Relaxed structures from a DFT study of the reaction SiH3Cl* → SiH2Cl* + H* on Si-terminated Mo3Si(110) precovered with 3.0 CO per nm²

They can include metastable forms and reference structures, such as a clean host or a free molecule. Learned potentials proposed many of the starting structures, and made any amorphous part.

A slab (C4Mo48O4Si24), relaxed in rev-vdW-DF2 with the first 32 atoms held:
80
Lattice="11.9807 0 0 -3.9936 11.2955 0 0 0 22.5" pbc="T T F"
Si 5.99 0 6
Si 9.984 1.412 6
Si 1.997 2.824 6
Si 5.99 4.236 6
Si -1.997 5.648 6
Si 1.997 7.06 6
Si 5.99 8.472 6
Si -1.997 9.884 6
Mo 0.499 0.706 6.865
Mo 3.494 0.706 6.865
Mo -0.499 3.53 6.865
Mo 8.486 3.53 6.865
Mo 4.493 6.354 6.865
Mo 7.488 6.354 6.865
Mo 0.499 9.178 6.865
Mo 3.494 9.178 6.865
Mo 7.987 0.706 7.729
Mo 5.99 2.118 7.729
Mo 3.994 3.53 7.729
Mo 1.997 4.942 7.729
Mo 0 6.354 7.729
Mo -1.997 7.766 7.729
Mo 7.987 9.178 7.729
Mo 5.99 10.589 7.729
Mo 1.498 2.118 8.594
Mo 10.483 2.118 8.594
Mo 6.489 4.942 8.594
Mo 9.485 4.942 8.594
Mo 2.496 7.766 8.594
Mo 5.491 7.766 8.594
Mo -1.498 10.589 8.594
Mo 1.498 10.589 8.594
Si -0.001 0.01 9.427
Si 3.994 1.402 9.427
Si 7.985 2.83 9.437
Si -0.008 4.23 9.429
Si 4.001 5.643 9.431
Si 7.98 7.065 9.431
Si 0.008 8.477 9.429
Si 3.995 9.878 9.437
Mo 9.399 0.652 10.313
Mo 6.575 0.76 10.313
Mo 5.444 3.447 10.326
Mo 2.562 3.614 10.308
Mo 1.464 6.25 10.317
Mo -1.465 6.458 10.317
Mo -2.562 9.094 10.308
Mo 6.537 9.26 10.326
Mo 1.997 0.706 11.138
Mo -0.003 2.128 11.148
Mo 0.003 10.58 11.148
Mo 9.982 3.547 11.158
Mo 7.992 4.958 11.152
Mo 5.99 6.354 11.157
Mo 3.988 7.749 11.152
Mo 1.999 9.161 11.158
Mo 4.413 1.996 12.032
Mo 7.567 10.712 12.032
Mo 0.433 4.861 12.071
Mo -0.433 7.847 12.071
Mo 7.563 2.252 12.266
Mo 3.585 5.045 12.29
Mo 8.395 7.663 12.29
Mo 4.417 10.456 12.266
Si 6.038 0.078 12.668
Si 9.936 1.334 12.668
Si 2.052 2.9 12.66
Si 5.959 4.194 12.68
Si -1.948 5.715 12.69
Si 1.948 6.993 12.69
Si 6.021 8.514 12.68
Si -2.052 9.807 12.66
C 7.481 2.253 14.29
C 3.506 4.947 14.313
C 8.471 7.765 14.313
C 4.498 10.457 14.29
O 7.459 2.265 15.445
O 4.518 10.448 15.445
O 3.476 4.915 15.468
O 8.498 7.799 15.468
